DFT results

* La6In2Sb (space group P-62m): DFT (r2SCAN) formation energy per atom -0.6 eV/atom